{"formula": "amorphous 2:1:3 indium-gallium-zinc oxide", "case": "O atom (bonded to 2 In and 2 Zn; 3.29 Å from the defect) at an O vacancy (charge +2; the missing O was bonded to 2 In and 2 Zn; nearest metals In at 2.4 Å, In at 2.4 Å, Zn at 2.6 Å, Zn at 3.4 Å and Zn at 3.5 Å)", "xc": "HSE06 on r2SCAN geometries", "remark": "such values missed their lab check; a learned potential made the glass", "¹⁷O C_Q [MHz]": 4.06}
{"formula": "amorphous indium-zinc oxide (1:2 In:Zn)", "case": "O atom (bonded to 2 In and 2 Zn; to 1 In and 2 Zn without the defect; 2.60 Å from the defect) at an O vacancy holding two H (charge 0; as two H on metals; the missing O was bonded to 2 In and 2 Zn; nearest metals In at 2.1 Å, Zn at 2.2 Å, Zn at 2.4 Å, In at 2.8 Å and Zn at 3.0 Å)", "xc": "r²SCAN", "remark": "such values missed their lab check; a learned potential made the glass; includes a lasting rearrangement of the glass", "¹⁷O C_Q [MHz]": 2.63, "electric field gradient asymmetry parameter": 0.84}
{"formula": "amorphous 1:1:2 indium-gallium-zinc oxide", "case": "O atom (bonded to 2 Ga and 1 Zn; 3.32 Å from the defect) at an O vacancy (charge 0; the missing O was bonded to 2 Ga and 1 Zn; nearest metals Ga at 1.5 Å, Ga at 1.7 Å, Zn at 2.0 Å, Zn at 3.5 Å and Ga at 3.6 Å)", "xc": "HSE06 on r2SCAN geometries", "remark": "such values missed their lab check; a learned potential made the glass", "¹⁷O C_Q [MHz]": 5.60}
{"formula": "amorphous indium-gallium oxide (2:1 In:Ga)", "case": "O atom (bonded to 2 In and 1 Ga at 1.87 to 2.11 Å), quenched, defect-free, sample ID 6", "xc": "LAK on r2SCAN geometries", "remark": "such values missed their lab check; a learned potential made the glass", "¹⁷O C_Q [MHz]": 4.24}
{"formula": "amorphous Ga-Zn oxide (Ga:Zn = 2:1)", "case": "O atom (bonded to 2 Ga and 1 Zn; 3.64 Å from the defect) at an O vacancy holding one H (charge +1; as H on metal; the missing O was bonded to 2 Ga and 1 Zn; nearest metals Ga at 1.7 Å, Zn at 1.8 Å, Ga at 3.0 Å, Zn at 3.3 Å and Ga at 3.5 Å)", "xc": "HSE06 on r2SCAN geometries", "remark": "such values missed their lab check; a learned potential made the glass", "¹⁷O C_Q [MHz]": 5.78}
{"formula": "amorphous In-Ga-Zn oxide (In:Ga:Zn = 2:3:1)", "case": "O atom (bonded to 1 In, 2 Ga and 1 Zn; 2.48 Å from the defect) at an O vacancy holding two H (charge 0; as two H on metals; the missing O was bonded to 2 In and 1 Ga; nearest metals Ga at 1.8 Å, In at 2.1 Å, In at 2.5 Å, Ga at 3.0 Å and Zn at 3.0 Å)", "xc": "LAK on r2SCAN geometries", "remark": "such values missed their lab check; a learned potential made the glass", "¹⁷O C_Q [MHz]": 1.73}
{"formula": "amorphous indium-gallium oxide (1:1 In:Ga)", "case": "O atom (bonded to 3 Ga; 3.10 Å from the defect) at interstitial H (charge +1; as a hydroxyl; nearest metals Ga at 2.3 Å, Ga at 2.5 Å, In at 2.7 Å, In at 2.8 Å and Ga at 3.3 Å)", "xc": "HSE06 on r2SCAN geometries", "remark": "such values missed their lab check; a learned potential made the glass; includes a lasting rearrangement of the glass", "¹⁷O C_Q [MHz]": 5.34}
{"formula": "amorphous indium-zinc oxide (5:1 In:Zn)", "case": "O atom (bonded to 3 In; 3.69 Å from the defect) at an O vacancy with one H 2.1 Å away (charge -1; as H on metal; the missing O was bonded to 3 In; the metals nearest to the vacant site are In at 1.7 Å, In at 1.8 Å, In at 2.2 Å, In at 3.6 Å and In at 3.9 Å)", "xc": "LAK on r2SCAN geometries", "remark": "such values missed their lab check; a learned potential made the glass; the structure isn't a minimum in HSE06; metals trap two of the electrons, and in HSE06 such forms are almost never as stable as charge +1", "¹⁷O C_Q [MHz]": 5.32}
{"formula": "amorphous indium-gallium oxide (3:1 In:Ga)", "case": "O atom (of a hydroxyl; neighbours In at 2.19 Å (which has 6 O), In at 2.24 Å (6 O), In at 2.48 Å (6 O); H at 0.979 Å; 0.98 Å from the defect) at interstitial H (charge +1; as a hydroxyl; nearest metals In at 2.5 Å, In at 2.7 Å, In at 2.9 Å, In at 3.0 Å and In at 3.1 Å)", "xc": "r²SCAN", "remark": "such values missed their lab check; a learned potential made the glass", "¹⁷O C_Q [MHz]": -5.78, "electric field gradient asymmetry parameter": 0.63}
{"formula": "amorphous In-Ga oxide (In:Ga = 1:5)", "case": "O atom (bonded to 1 In and 3 Ga; 2.77 Å from the defect) at an O vacancy with two H 3.9 and 4.1 Å away (charge 0; as two H on metals; the missing O was bonded to 3 Ga; the metals nearest to the vacant site are Ga at 2.1 Å, Ga at 2.1 Å, Ga at 2.8 Å, Ga at 2.9 Å and Ga at 2.9 Å)", "xc": "HSE06 on r2SCAN geometries", "remark": "such values missed their lab check; a learned potential made the glass; includes a lasting rearrangement of the glass", "¹⁷O C_Q [MHz]": 3.02}
{"formula": "amorphous In-Ga-Zn oxide (In:Ga:Zn = 1:4:1)", "case": "O atom (bonded to 2 Ga and 2 Zn; 3.05 Å from the defect) at an O vacancy (charge 0; the missing O was bonded to 1 In, 1 Ga and 2 Zn; nearest metals Zn at 1.7 Å, In at 1.7 Å, Zn at 1.8 Å, Ga at 2.4 Å and Ga at 3.6 Å)", "xc": "HSE06 on r2SCAN geometries", "remark": "such values missed their lab check; a learned potential made the glass", "¹⁷O C_Q [MHz]": 5.29}
{"formula": "amorphous gallium-zinc oxide (5:1 Ga:Zn)", "case": "O atom (bonded to 3 Ga; 3.12 Å from the defect) at interstitial H (charge +1; as a hydroxyl; nearest metals Ga at 2.3 Å, Ga at 2.4 Å, Ga at 2.5 Å, Ga at 2.6 Å and Ga at 3.4 Å)", "xc": "HSE06 on r2SCAN geometries", "remark": "such values missed their lab check; a learned potential made the glass; includes a lasting rearrangement of the glass", "¹⁷O C_Q [MHz]": 5.42}
{"formula": "amorphous 1:3:2 indium-gallium-zinc oxide", "case": "O atom (bonded to 1 In and 2 Ga; 2.89 Å from the defect) at an O vacancy with one H 3.8 Å away (charge -1; as H on metal; the missing O was bonded to 3 Ga; the metals nearest to the vacant site are Ga at 1.4 Å, In at 2.1 Å, Zn at 2.4 Å, Ga at 3.3 Å and Ga at 3.4 Å)", "xc": "LAK on r2SCAN geometries", "remark": "such values missed their lab check; a learned potential made the glass; metals trap two of the electrons, and in HSE06 such forms are almost never as stable as charge +1", "¹⁷O C_Q [MHz]": -5.17}
{"formula": "amorphous In-Ga-Zn oxide (In:Ga:Zn = 5:1:3)", "case": "O atom (bonded to 2 In and 1 Zn; 2.90 Å from the defect) at an O vacancy (charge 0; the missing O was bonded to 3 In and 1 Zn; nearest metals Zn at 1.7 Å, In at 2.0 Å, In at 2.2 Å, In at 2.8 Å and Zn at 3.0 Å)", "xc": "r²SCAN", "remark": "such values missed their lab check; a learned potential made the glass; it may ionize in a larger cell", "¹⁷O C_Q [MHz]": 4.71, "electric field gradient asymmetry parameter": 0.43}
{"formula": "amorphous gallium-zinc oxide (1:2 Ga:Zn)", "case": "O atom (bonded to 1 Ga and 3 Zn at 1.87 to 2.15 Å) (the higher in coupling of 2 such), quenched, defect-free, sample ID 5", "xc": "r2SCAN with semicore states", "remark": "such values missed their lab check; a learned potential made the glass", "¹⁷O C_Q [MHz]": 2.26}
{"formula": "amorphous gallium-zinc oxide (1:5 Ga:Zn)", "case": "O atom (bonded to 4 Zn; 3.33 Å from the defect) at an O vacancy (charge 0; the missing O was bonded to 4 Zn; nearest metals Zn at 1.3 Å, Zn at 1.7 Å, Zn at 1.8 Å, Zn at 2.9 Å and Zn at 3.5 Å)", "xc": "LAK on r2SCAN geometries", "remark": "such values missed their lab check; a learned potential made the glass", "¹⁷O C_Q [MHz]": -1.81}
{"formula": "amorphous-phase In₂O₃", "case": "O atom (bonded to 4 In at 2.13 to 2.28 Å) (the higher in coupling of 2 such), quenched, defect-free, sample ID 7", "xc": "r2SCAN with semicore states", "remark": "such values missed their lab check; a learned potential made the glass", "¹⁷O C_Q [MHz]": 1.32}
{"formula": "amorphous In-Ga-Zn oxide (In:Ga:Zn = 2:1:1)", "case": "O atom (bonded to 3 In and 1 Zn at 1.99 to 2.31 Å), defect-free, quenched sample 8", "xc": "r2SCAN with semicore states", "remark": "such values missed their lab check; a learned potential made the glass", "¹⁷O C_Q [MHz]": -3.09}
{"formula": "amorphous 1:2:1 indium-gallium-zinc oxide", "case": "O atom (bonded to 3 In and 1 Ga at 1.86 to 2.29 Å), quenched, defect-free, sample ID 8", "xc": "LAK on r2SCAN geometries", "remark": "such values missed their lab check; a learned potential made the glass", "¹⁷O C_Q [MHz]": 1.65}
{"formula": "amorphous 3:1:1 indium-gallium-zinc oxide", "case": "O atom (bonded to 3 In and 1 Zn; 2.70 Å from the defect) at interstitial H (charge +1; as a hydroxyl; nearest metals In at 2.6 Å, Ga at 2.7 Å, In at 2.7 Å, In at 2.8 Å and In at 2.8 Å)", "xc": "r²SCAN", "remark": "such values missed their lab check; a learned potential made the glass", "¹⁷O C_Q [MHz]": -2.80, "electric field gradient asymmetry parameter": 0.53}
{"formula": "amorphous In-Ga oxide (In:Ga = 1:2)", "case": "O atom (bonded to 2 In and 2 Ga; to 1 In and 2 Ga without the defect; 3.43 Å from the defect) at interstitial H (charge -1; as H on metal; nearest metals Ga at 1.6 Å, In at 2.1 Å, Ga at 2.8 Å, Ga at 2.8 Å and Ga at 2.8 Å)", "xc": "HSE06 on r2SCAN geometries", "remark": "such values missed their lab check; a learned potential made the glass; usually not the lowest form at this charge", "¹⁷O C_Q [MHz]": 4.48}
{"formula": "amorphous gallium-zinc oxide (1:1 Ga:Zn)", "case": "O atom (bonded to 2 Ga and 1 Zn; 3.11 Å from the defect) at an O vacancy (charge +2; the missing O was bonded to 2 Ga and 2 Zn; nearest metals Ga at 2.2 Å, Zn at 2.4 Å, Zn at 2.5 Å, Ga at 2.6 Å and Ga at 3.2 Å)", "xc": "HSE06 on r2SCAN geometries", "remark": "such values missed their lab check; a learned potential made the glass", "¹⁷O C_Q [MHz]": 5.25}
{"formula": "amorphous indium-zinc oxide (2:1 In:Zn)", "case": "O atom (neighbours In at 2.06 Å (which has 6 O), In at 2.09 Å (6 O), In at 2.12 Å (6 O); 3.69 Å from the defect) at an O vacancy holding one H (charge -1; as H on metal; the missing O was bonded to 2 In and 2 Zn; nearest metals Zn at 2.1 Å, Zn at 2.2 Å, In at 2.5 Å, In at 2.5 Å and In at 3.2 Å)", "xc": "LAK on r2SCAN geometries", "remark": "such values missed their lab check; a learned potential made the glass; the structure isn't a minimum in HSE06; it may ionize in a larger cell; metals trap two of the electrons, and in HSE06 such forms are almost never as stable as charge +1; includes a lasting rearrangement of the glass", "¹⁷O C_Q [MHz]": 3.05, "electric field gradient asymmetry parameter": 0.86}
{"formula": "amorphous 4:1:1 indium-gallium-zinc oxide", "case": "O atom (bonded to 2 In and 2 Zn; to 2 In and 1 Zn without the defect; 3.65 Å from the defect) at an O vacancy with one H 3.7 Å away (charge -1; as H on metal; the missing O was bonded to 4 In; the metals nearest to the vacant site are Ga at 1.7 Å, In at 1.7 Å, In at 1.8 Å, In at 3.2 Å and Zn at 3.6 Å)", "xc": "HSE06 on r2SCAN geometries", "remark": "such values missed their lab check; a learned potential made the glass; it may ionize in a larger cell; metals trap two of the electrons, and in HSE06 such forms are almost never as stable as charge +1", "¹⁷O C_Q [MHz]": 4.44}